[r²SCAN+rVV10] tetragonal BeTlPS4(100) slab (space group I-4): surface energy = 0.22 J/m2
[r²SCAN+rVV10] K3OCl (space group Pnma): net magnetic moment = 0.00 μB/atom
[r²SCAN+rVV10] orthorhombic K3BP2 (space group Immm): net magnetic moment = 0.00 μB/atom
[r²SCAN] cubic Al12Os(110) slab (space group Im-3): surface energy = 1.06 J/m2
[r²SCAN] rhombohedral Al2W4Ti2C5 (space group R3m): net magnetic moment = 0.00 μB/atom
[PBE] Pt(111) at 50 °C and 100 Pa: lowest exchange energy with the second layer = 0.00 eV, barrier of OH + H = 0.24 eV, log10 of the cleaning time in seconds = 3.21
[HSE (25% exact exchange, 33% in cubic BN) defect energies in mass action] Be-doped BAs (10^18.75 cm⁻³) grown at 900 °C with an anion share of 1: log10 of the holes per cm³ = 18.75, supersaturation = -0.104 eV
[r²SCAN+U] monoclinic CoBiBaO4 (space group P2_1/c): density = 7.01 g/cm³, energy above competing phases = 18 meV/atom